Calculated properties

At the r²SCAN+rVV10 level, ZnGa2O4(110)/Ge(110), fit 2 shows a work of separation of 1.41 J m⁻², a closest atomic contact across the interface of 1.86 angstrom and an interface dipole of -0.618 eV. At the r²SCAN+rVV10 level, cubic CdS(100)/Sr3Sn2O7(100) shows a work of separation of 0.931 J m⁻², a closest atomic contact across the interface of 2.20 angstrom and an interface dipole of 1.64 eV. According to r²SCAN+rVV10, K2PtCl4(100)/Sb2TeSe2(0001) has a work of separation of 0.180 J m⁻², a closest atomic contact across the interface of 3.44 angstrom and an interface dipole of -0.506 eV. According to r²SCAN+rVV10, Ca3BiN(110)/ScAlN2(010) [wurtzite (10-10)], fit 2 has a work of separation of 1.26 J m⁻², a closest atomic contact across the interface of 2.47 angstrom and an interface dipole of -0.271 eV. At the r²SCAN+rVV10 level, Fm-3m LuS(100) on Cmcm Pd3S(001) shows a work of separation of 2.76 J m⁻², a closest atomic contact across the interface of 2.31 angstrom and a contact potential difference Φ(LuS) − Φ(Pd3S) of -2.20 eV. According to r²SCAN+rVV10, Fd-3m La2Hf2O7(110) on Pnnm InS(100) has a work of separation of 1.09 J m⁻², a closest atomic contact across the interface of 2.06 angstrom and an interface dipole of -1.91 eV. At the r²SCAN+rVV10 level, MgTiO3(0001)/cubic GeTe(111), fit 2 shows a work of separation of 0.772 J m⁻², a closest atomic contact across the interface of 1.95 angstrom and an interface dipole of -2.78 eV. According to r²SCAN+rVV10, hexagonal MoS2(0001)/SrCaGe(001) has a work of separation of 0.773 J m⁻², a closest atomic contact across the interface of 2.86 angstrom and an interface dipole of 2.09 eV. At the r²SCAN+rVV10 level, β-W(111)/Y4C5(100) shows a work of separation of 2.97 J m⁻², a closest atomic contact across the interface of 2.02 angstrom and a contact potential difference Φ(W) − Φ(Y4C5) of 0.908 eV. According to r²SCAN+rVV10, YB2(11-20)/Ta2O5(110) (remark: this method failed a lab check: work of separation) has a work of separation of 2.08 J m⁻². At the r²SCAN+rVV10 level, TaN(11-20) (P-6m2)/TaO2(100) shows a work of separation of 4.98 J m⁻², a closest atomic contact across the interface of 2.11 angstrom and a contact potential difference Φ(TaN) − Φ(TaO2) of 0.293 eV. According to r²SCAN+rVV10, Ir(111)/rock salt-structured NaF(001) (remark: this method failed a lab check: a work of adhesion's change between two substrates) has a work of separation of 0.430 J m⁻², a work of adhesion (limited to the metal's work of cohesion) of 0.427 J m⁻² and a wetting angle of 149 deg. At the r²SCAN+rVV10 level, BaGeF6(01-12)/Ge(110) shows a work of separation of 0.471 J m⁻², a closest atomic contact across the interface of 2.15 angstrom and an interface dipole of -0.386 eV. According to r²SCAN+rVV10, Ni(111)/rock salt-structured CaO(110) (remark: this method failed a lab check: a work of adhesion's change between two substrates) has a work of separation of 1.67 J m⁻², a work of adhesion (limited to the metal's work of cohesion) of 1.67 J m⁻² and a wetting angle of 109 deg. Experimentally, Ni on CaO has a work of adhesion of 0.697 J/m² (liquid metal, sessile drop). According to r²SCAN+rVV10, Au(111)/BaSrTi2O6(100) [perovskite (110)], fit 3 (remark: this method failed a lab check: work of separation) has a work of separation of 0.699 J m⁻². According to r²SCAN+rVV10, bilayer SrCl2O4 has a work of separation of 0.309 J m⁻², an interlayer sliding stiffness of 31.8 GPa/nm and an interlayer distance between facing atomic planes of 1.76 angstrom.